Simulation summary

## Ba<sub>2</sub>Cu<sub>6</sub>In (P-3m1)
WC results
D(E) averaged from about 0.2 eV below to about 0.2 eV above E<sub>F</sub>: 0.505 states/eV per atom

## Au<sub>6</sub>ZnGa (Cmmm), under +1.5% shear between [010] and [100]
BLYP results
D(E) averaged from about 0.2 eV below to about 0.2 eV above E<sub>F</sub>: 0.288 states/eV per atom

## Ti<sub>2</sub>MoC<sub>2</sub> (P-6m2)
WC results
D(E) averaged from about 0.2 eV below to about 0.2 eV above E<sub>F</sub>: 0.440 states/eV per atom

## Ag<sub>8</sub>Cu (C2/m)
r2SCAN results
D(E) averaged from about 0.2 eV below to about 0.2 eV above E<sub>F</sub>: 0.234 states/eV per atom